Task: estimate the DFT (PBEsol) result for Ag10Te4SeS in C2 (3 GPa).
Answer: near-Fermi-level density of states (DOS, window half-width ≈ 0.4 eV) 0.334 states/eV per atom

Q: What does DFT (r2SCAN) give for Y3Mg2 in P4/mmm (4.5 GPa) (remark: doubtful)?
A: The refractive index at a wavelength of 193 nm is 1.260.

Q: What does DFT (r2SCAN) give for Sc2Hf5ZrN8 in I4/mmm (-3% biaxial strain in the (110) plane)?
A: The perpendicular strain ε_⊥ along the (110) normal is 1.258 %.

Task: estimate the PBEsol+DMFT result for Mn2VGe in P4/mmm (+1.2% equibiaxial strain in (100)).
Answer: long-time d-shell moment in the paramagnet (maximum over sites) 0.570 μB, largest instantaneous d-electron local moment 1.992 μB and m*/m_band 1.709

Task: estimate the DFT (PBEsol) result for SrZnAsH in R-3m.
Answer: hole effective mass (harmonic mean over directions) 0.202 m0

Q: What does HSE06@PBE give for WO3 in P-421m?
A: The calculated VBM–CBM gap is 2.81 eV.
As measured, WO3 (P21/c) has a band gap of 2.8 eV (approximate).

Task: estimate the r2SCAN+rVV10 result for Pb2Co2Ti3Zr in Pm.
Answer: calculated VBM–CBM gap 0.00 eV

Task: estimate the DFT (r2SCAN) result for ScNi2 in Fd-3m (at 5 GPa) (remark: without LO-TO splitting).
Answer: highest optical phonon frequency at Γ 351 cm⁻¹

Task: estimate the DFT (r2SCAN) result for AlScPAs in I41md.
Answer: unit cell dimension a 5.362 Å, unit cell dimension c 10.38 Å, density ρ 3.957 g cm⁻³ and ⟨d_NN⟩ 2.507 Å

Task: estimate the r2SCAN+rVV10 result for CoPt4CrP in P4/mmm (remark: doubtful: it includes the strain energy of another functional's geometry).
Answer: E_f -0.32 eV per atom

Q: What does MVS give for Ta3NbFe4Co4Ga4 in P-43m?
A: The near-Fermi-level density of states (DOS, window half-width ≈ 0.4 eV) is 0.887 states/eV per atom, the spin polarisation near the Fermi level is -14.75 % and the maximum local spin moment is 1.306 μB.

Task: estimate the DFT (r2SCAN) result for Rh8HfIn3 in P3m1 (constrained to the Cd3HfRh8 lattice).
Answer: calculated VBM–CBM gap 0.00 eV

Q: What does PBEsol+SOC give for Ga2MnMgCa in P4/mmm?
A: The total magnetic moment per atom is 0.12 μ_B/atom.

Q: What does DFT (PBEsol) give for Sn4NbTa in I422?
A: The near-Fermi-level density of states (DOS, window half-width ≈ 0.2 eV) is 0.590 states/eV per atom, the Voigt–Reuss–Hill shear modulus is 59.41 GPa, the E_Hill is 151.1 GPa, the elastic stiffness c11 is 184.2 GPa, the elastic stiffness c12 is 67.82 GPa and the elastic stiffness c13 is 73.90 GPa.

Task: estimate the SevenNet-0 (machine-learned potential) result for PtLaGe2 in Cmcm (remark: without LO-TO splitting).
Answer: highest optical phonon frequency at Γ 214 cm⁻¹

Task: estimate the MS-PBEl result for VTi3O8 in Immm.
Answer: total magnetic moment per atom 0.08 μ_B/atom

Q: What does MACE-MPA-0 (machine-learned potential) give for Sn2Mg3Se2Te3 in C2/m?
A: The incompressibility is 39 GPa.

Task: estimate the MS2 result for SnSb3 in R-3m.
Answer: average volume per atom 28.3 A^3/atom

Q: What does SevenNet-0 (machine-learned potential) give for CrNb5N6 in C2/m (remark: not the ground state)?
A: The frequency of the lowest Γ-point optical mode (negative values denote imaginary frequencies) is -119.0 cm⁻¹.

Task: estimate the SevenNet-0 (machine-learned potential) result for BiCuO2 in Immm.
Answer: E_f -0.92 eV per atom

Task: estimate the WC result for ZrTi2PbO6 in Fm-3m (8 GPa) (remark: doubtful).
Answer: total magnetic moment per atom 0.12 μ_B/atom

Task: estimate the B3PW91 result for InGaWO6 in P-31c (-1.5% uniaxial strain along [0001]).
Answer: calculated lowest direct band-gap energy E_dir 4.578 eV

Q: What does DFT (r2SCAN) give for Al5InP2As4 in P3m1?
A: The strong optical absorption onset E_onset at 10 μm⁻¹ is 3.049 eV, the spectral reflectance at 589 nm is 28.27 %, the refractive index at a wavelength of 589 nm is 3.270, the optical constant k at λ = 589 nm is 0.054, the refractive index at a wavelength of 193 nm is 1.450 and the optical constant k at λ = 193 nm is 2.810.

Q: What does PET-OMat-S (machine-learned potential) give for Ga4Nb3Ti in Pmm2?
A: The Voigt–Reuss–Hill shear modulus is 62.47 GPa, the E_Hill is 163.2 GPa, the Hill-averaged Poisson ratio is 0.306, the longitudinal wave velocity of the polycrystalline aggregate is 5.457 km s⁻¹, the v_t (polycrystal) is 2.883 km s⁻¹ and the θ_D^el is 375.2 K.

Task: estimate the PET-OMat-S (machine-learned potential) result for Ag4Au5Zn in P2/m.
Answer: incompressibility 108 GPa

Q: What does MACE-MPA-0+D3(BJ) (machine-learned potential) give for Al3Ga5Te3Se5 in P3m1?
A: The Voigt–Reuss–Hill shear modulus is 18.33 GPa, the E_Hill is 46.42 GPa, the elastic stiffness c11 is 74.54 GPa, the elastic stiffness c12 is 23.91 GPa, the elastic stiffness c13 is 16.28 GPa and the elastic stiffness c33 is 46.16 GPa.

Q: What does DFT (PBEsol) give for Pb4CdTe2Se3 in Cm?
A: The E_f is -0.43 eV per atom.

Task: estimate the DFT (PBEsol) result for LaMnNP in P4/nmm (-1.5% biaxial strain in the (001) plane).
Answer: perpendicular strain ε_⊥ along the (001) normal 1.155 %

Q: What does MS1 give for Zr in Fm-3m?
A: The near-Fermi-level density of states (DOS, window half-width ≈ 0.4 eV) is 1.439 states/eV per atom.

Q: What does PET-OMat-S (machine-learned potential) give for MgMnCu4Zn2 in P4/mmm?
A: The Voigt–Reuss–Hill shear modulus is 30.74 GPa, the E_Hill is 83.71 GPa, the elastic stiffness c11 is 179.4 GPa, the elastic stiffness c12 is 24.56 GPa, the elastic stiffness c13 is 97.86 GPa and the elastic stiffness c33 is 107.2 GPa.

Q: What does DFT (PBEsol) give for Ni4InCo in Pm?
A: The average volume per atom is 11.9 A^3/atom.

Q: What does TM give for PtRuBaO6 in P-31m?
A: The near-Fermi-level density of states (DOS, window half-width ≈ 0.4 eV) is 0.619 states/eV per atom.